Calculated properties

We ran a collision-limit estimate on r2SCAN-D4//PBE0-D3(BJ) on the gas-phase reaction CuCp(NH3) → CuCp + NH3 (remark: not checked against measurements) and found that its log10 of an upper bound on the high-pressure rate constant in s⁻¹ at 200 °C is -1.3, its log10 of an upper bound on the high-pressure rate constant in s⁻¹ at 300 °C is 1.8 and its log10 of an upper bound on the high-pressure rate constant in s⁻¹ at 400 °C is 4.1. When the gas-phase reaction Ga(CF3)Cl2 → GaCl2 + CF3 is calculated with a collision-limit estimate on r2SCAN-D4//PBE0-D3(BJ) (remark: not checked against measurements), the log10 of an upper bound on the high-pressure rate constant in s⁻¹ at 200 °C is -9.1, the log10 of an upper bound on the high-pressure rate constant in s⁻¹ at 300 °C is -4.2 and the log10 of an upper bound on the high-pressure rate constant in s⁻¹ at 400 °C is -0.8. When the gas-phase reaction Rh(iPr-amd)3 → Rh(iPr-amd)2 + iPr-amd (iPr-amd: N,N'-diisopropylacetamidinato) is calculated with a collision-limit estimate on ωB97M-V//PBE0-D3(BJ) (remark: not checked against measurements), the log10 of an upper bound on the high-pressure rate constant in s⁻¹ at 300 °C is -1.4 and the log10 of an upper bound on the high-pressure rate constant in s⁻¹ at 400 °C is 2.3. When the gas-phase reaction WOF4(NH3) → WOF4 + NH3 is calculated with a collision-limit estimate on r2SCAN-D4//PBE0-D3(BJ) (remark: not checked against measurements), the log10 of an upper bound on the high-pressure rate constant in s⁻¹ at 200 °C is 5.8, the log10 of an upper bound on the high-pressure rate constant in s⁻¹ at 300 °C is 7.7 and the log10 of an upper bound on the high-pressure rate constant in s⁻¹ at 400 °C is 9.0. We ran a collision-limit estimate on PBE0-D3(BJ) on the gas-phase reaction Cr(CO)5(PH3) → Cr(CO)5 + PH3 (remark: not checked against measurements) and found that its log10 of an upper bound on the high-pressure rate constant in s⁻¹ at 200 °C is 0.6, its log10 of an upper bound on the high-pressure rate constant in s⁻¹ at 300 °C is 3.6 and its log10 of an upper bound on the high-pressure rate constant in s⁻¹ at 400 °C is 5.7. When the gas-phase reaction [Y(SiH3)3]2 → 2 Y(SiH3)3 is calculated with a collision-limit estimate on r2SCAN-D4//PBE0-D3(BJ) (remark: not checked against measurements), the log10 of an upper bound on the high-pressure rate constant in s⁻¹ at 200 °C is -17.8, the log10 of an upper bound on the high-pressure rate constant in s⁻¹ at 300 °C is -10.8 and the log10 of an upper bound on the high-pressure rate constant in s⁻¹ at 400 °C is -6.0. We ran a collision-limit estimate on r2SCAN-D4//PBE0-D3(BJ) on the gas-phase reaction SnCpMe3 → SnMe3 + Cp (remark: not checked against measurements) and found that its log10 of an upper bound on the high-pressure rate constant in s⁻¹ at 300 °C is -0.8 and its log10 of an upper bound on the high-pressure rate constant in s⁻¹ at 400 °C is 2.2. When the gas-phase reaction Fe(Me-amd)3 → Fe(Me-amd)2 + Me-amd (Me-amd: N,N'-dimethylacetamidinato) is calculated with a collision-limit estimate on PBE0-D3(BJ) (remark: not checked against measurements; a ground state's spin is unsure), the log10 of an upper bound on the high-pressure rate constant in s⁻¹ at 200 °C is 0.1.